First-principles data

Compound, Space group, Method, Result
RuCuF5, No. 44, r2SCAN meta-GGA, ρλ product along the least favorable axis 155 ×10⁻¹⁶ Ω m²; spin polarization of the current -100 %
TaTiN2, No. 123, r2SCAN meta-GGA, ρλ product along the least favorable axis 5.05 ×10⁻¹⁶ Ω m²
PtCuSr2O6, No. 14, r2SCAN+U, ρλ product along the least favorable axis 77.0 ×10⁻¹⁶ Ω m²; spin polarization of the current -100 %
Sn4Au2Co, No. 12, r2SCAN meta-GGA, ρλ product along the least favorable axis 23.6 ×10⁻¹⁶ Ω m²; spin polarization of the current 32 %
CuYP, No. 187, r2SCAN meta-GGA, ρλ product along the least favorable axis 16.1 ×10⁻¹⁶ Ω m²
AgPd12Fe3, No. 123, r2SCAN meta-GGA, ρλ product along the least favorable axis 14.0 ×10⁻¹⁶ Ω m²; spin polarization of the current 56 %
Pt2Zr3, No. 127, r2SCAN meta-GGA, ρλ product along the least favorable axis 24.6 ×10⁻¹⁶ Ω m²
Cs3GaTe4, Imm2, r2SCAN+rVV10, ρλ product along the least favorable axis 592 ×10⁻¹⁶ Ω m²
Ba3Pd3Pt, C2/m, r2SCAN meta-GGA, ρλ product along the least favorable axis 69.3 ×10⁻¹⁶ Ω m²
NiZr3, No. 123, r2SCAN meta-GGA, ρλ product along the least favorable axis 13.1 ×10⁻¹⁶ Ω m²
Zn2CuY8, No. 12, r2SCAN meta-GGA, ρλ product along the least favorable axis 74.7 ×10⁻¹⁶ Ω m²; spin polarization of the current -8 %
Cu3NiY2, No. 25, r2SCAN meta-GGA, ρλ product along the least favorable axis 14.4 ×10⁻¹⁶ Ω m²
ZnAu2Mg3, No. 123, r2SCAN meta-GGA, ρλ product along the least favorable axis 11.4 ×10⁻¹⁶ Ω m²
Au14CrMg, No. 123, r2SCAN meta-GGA, ρλ product along the least favorable axis 12.4 ×10⁻¹⁶ Ω m²; spin polarization of the current -7 %
CrV4Ti, No. 11, r2SCAN meta-GGA, ρλ product along the least favorable axis 25.7 ×10⁻¹⁶ Ω m²; spin polarization of the current 0.0 %
Mg2IrGa3, R-3m, r2SCAN meta-GGA, ρλ product along the least favorable axis 14.3 ×10⁻¹⁶ Ω m²
GaAg5Pd6, No. 71, r2SCAN meta-GGA, ρλ product along the least favorable axis 16.9 ×10⁻¹⁶ Ω m²
Ir3W2Nb, No. 123, r2SCAN meta-GGA, ρλ product along the least favorable axis 13.7 ×10⁻¹⁶ Ω m²
Au5Ge2Bi2, No. 12, r2SCAN meta-GGA, ρλ product along the least favorable axis 31.4 ×10⁻¹⁶ Ω m²
V2GaAl2, C2/c, r2SCAN meta-GGA, ρλ product along the least favorable axis 44.8 ×10⁻¹⁶ Ω m²
BaAuGe, P63/mmc, r2SCAN meta-GGA, ρλ product along the least favorable axis 63.6 ×10⁻¹⁶ Ω m²; spin polarization of the current -7 %
Sn4Cu4Zr3, No. 71, r2SCAN meta-GGA, ρλ product along the least favorable axis 25.0 ×10⁻¹⁶ Ω m²
Pd7Sr3Si2, No. 166, r2SCAN meta-GGA, ρλ product along the least favorable axis 27.1 ×10⁻¹⁶ Ω m²
AgPt2Sr4, No. 166, r2SCAN meta-GGA, ρλ product along the least favorable axis 24.3 ×10⁻¹⁶ Ω m²